compound & system & theory & remark & largest free energy barrier at 25 °C measured from the reactants or any preceding minimum [kJ mol⁻¹] & log10 k (Eyring, per bond, k in s⁻¹, 25 °C, 1 M etchant) \\
\hline
the aqueous oxidation of the In-Sb bond of In(OH)2(H2O)-SbH2 (a cluster model of InSb) by H2O2 & 3 further explicit waters, etchant at 1 mol/L, multistep oxidation & r2SCAN-D4/SMD//B3LYP-D4 & this method missed its lab check; the metal has fewer neighbors than in many solids, so may react far more easily than its film; the metal may hold too few waters; ωB97M-V's barriers on metals are below measured ones & 63.7 & 1.6 \\